We ran r²SCAN on scheelite-type YAsO4 (space group I41/a) and found that its magnetization M is 0.0 μB/atom. When cubic ordered Sn$_{0.0625}$Si$_{0.9375}$F$_4$ (space group P$\bar{4}$3m, No. 215) is calculated with rev-vdW-DF2, the magnetization M is 0.0 μB/atom. We ran r²SCAN on alpha-gallium orthoarsenate and found that its magnetization M is 0.0 μB/atom. We ran r2SCAN+rVV10 on monoclinic PtCuRbSe$_5$ (space group P2$_1$/m, No. 11) and found that its magnetization M is 0.0 μB/atom. When monoclinic Cu$_6$Ba$_2$As$_3$ (space group C2/m, No. 12) is calculated with r²SCAN, the magnetization M is 0.0 μB/atom. We ran r²SCAN on orthorhombic GaHoCaO$_4$ (space group Pnma, No. 62) (remark: 4f moments left out) and found that its magnetization M is 0.0 μB/atom. When cubic AlNb$_3$C (space group Pm$\bar{3}$m, No. 221) is calculated with r²SCAN (remark: the magnetic order is undecided), the magnetization M is 0.2 μB/atom. We ran r²SCAN on monoclinic NiMgSi$_2$O$_6$ (space group C2/c, No. 15) (remark: the magnetic order is undecided) and found that its magnetization M is 0.2 μB/atom. We ran GGA-PBEsol on Ni2Ir (space group Cmcm) and found that its magnetization M is 0.0 μB/atom. When tetragonal hafnium monosulfide (space group P4/nmm, No. 129) is calculated with r²SCAN, the magnetization M is 0.0 μB/atom. We ran r2SCANh on tetragonal ordered AgMg$_{0.125}$Zn$_{1.875}$GaS$_4$ (space group I$\bar{4}$, No. 82) and found that its magnetization M is 0.0 μB/atom. We ran r²SCAN on orthorhombic Pb$_4$AuCs$_3$ (space group Pmmn, No. 59) and found that its magnetization M is 0.0 μB/atom. When tetragonal SnZn$_3$Ba (space group I4mm, No. 107) is calculated with r²SCAN, the magnetization M is 0.0 μB/atom. When orthorhombic Ni$_5$CoTi$_2$ (space group Cmcm, No. 63) is calculated with r²SCAN, the magnetization M is 0.1 μB/atom. When orthorhombic NiNb$_2$S$_5$ (space group Cmcm, No. 63) is calculated with r2SCAN+rVV10, the magnetization M is 0.0 μB/atom. When V6OsSi (space group Pm-3) is calculated with r²SCAN, the magnetization M is 0.0 μB/atom. We ran HSE06+D3 on CTe7S16 (space group R-3m) and found that its magnetization M is 0.0 μB/atom. When rhombohedral ordered ZnSe$_{0.2}$S$_{0.8}$ (space group R3m, No. 160) is calculated with r2SCAN+rVV10, the magnetization M is 0.0 μB/atom. When CoIr2 (space group Immm) is calculated with r²SCAN (remark: the magnetic order is undecided), the magnetization M is 0.5 μB/atom. We ran r²SCAN on trigonal Ca$_2$H$_3$Br (space group P$\bar{3}$m1, No. 164) and found that its magnetization M is 0.0 μB/atom. When PrTeCl (space group P4/nmm) is calculated with r2SCAN+rVV10 (remark: 4f moments left out), the magnetization M is 0.0 μB/atom. We ran r²SCAN on ScPd2Sn2 (space group Pmmn) and found that its magnetization M is 0.0 μB/atom. We ran HSE on orthorhombic BeZnGe$_2$N$_4$ (space group Pmn2$_1$, No. 31) and found that its magnetization M is 0.0 μB/atom. When Ba3In2O5Te (space group P4/mmm) is calculated with r²SCAN, the magnetization M is 0.0 μB/atom. We ran r²SCAN on tetragonal PdNbTi$_2$ (space group P4/mmm, No. 123) and found that its magnetization M is 0.0 μB/atom. We ran r2SCAN+rVV10 on monoclinic ErSrF$_5$ (space group P2$_1$/c, No. 14) (remark: 4f moments left out) and found that its magnetization M is 0.0 μB/atom. When orthorhombic Ba$_4$CN$_4$ (space group Pnma, No. 62) is calculated with r²SCAN, the magnetization M is 0.0 μB/atom. We ran r²SCAN on monoclinic Sc$_6$Te$_2$Se (space group C2/m, No. 12) and found that its magnetization M is 0.0 μB/atom. When cubic Ta$_6$Sr$_4$O$_{19}$ (space group I23, No. 197) is calculated with r2SCAN+rVV10, the magnetization M is 0.0 μB/atom. When orthorhombic Ni$_5$Nb$_2$ (space group Ibam, No. 72) is calculated with r²SCAN, the magnetization M is 0.0 μB/atom. We ran r²SCAN on Ti6AlSn (space group P-6m2) and found that its magnetization M is 0.0 μB/atom. We ran r²SCAN on monoclinic Pd$_3$Sb$_2$S$_2$ (space group C2/m, No. 12) and found that its magnetization M is 0.0 μB/atom.